Calculated properties

compound, space group, case, theory, remark, computed largest eigenvalue gap in the neighborhood of the Fermi level [eV], computed energy of the lowest unoccupied state relative to the highest occupied state [eV]
AgZn₃InS₅, P1, "Bi-on-S substitution (site 2 of 10), 1 in every 20 substituted", r2SCAN, -, 0.609, 0.609
Rb3PtH5, P4/mbm, "neutral Rb interstitial, 36-atom cell", LC-ωPBE, -, 5.825, 0.000
InAl₄P₂As₃, I4̄m2, "Zn-on-In substitution, 1 in every 5 substituted", r2SCAN, "doubtful: the moment doesn't fit the electron count, so bands are partly filled on this k-mesh", 1.527, 0.000
Sr₂GeS₄, P2₁/m, "Ca-on-Sr substitution (site 2 of 2), 1 in every 8 substituted", HSE06, -, 3.273, 3.273
HfZrTi2S8, -, sheet, TM, -, 0.643, 0.643
MgHgS2, Pmc21, -, HSE06, -, 2.209, 2.209
InGaAl₂S₆, R3, "Cd-on-Al substitution (site 1 of 2), 1 in every 6 substituted", PBEsol, "doubtful: the moment doesn't fit the electron count, so bands are partly filled on this k-mesh", 1.335, 0.000
N₅S₅Cl, C2/c, "Se-on-Cl substitution, 1 in every 4 substituted", r2SCAN+D4, -, 0.552, 0.552
Bi₃Sb₃Se₂Te₇, Cm, -, GW (G₀W₀@r2SCAN), -, 0.688, 0.688
GaAl₅As₅Sb, Pm, -, evGW0@r2SCAN, -, 1.406, 1.406
rhombohedral KNbO₃, R3m, "vanadium-on-Nb substitution, 25% V-doped", PBE0, -, 4.610, 4.610
Ga₄P₃Sb, Amm2, "Te-on-Sb substitution, 1 in every 4 substituted", PBEsol, -, 0.236, 0.000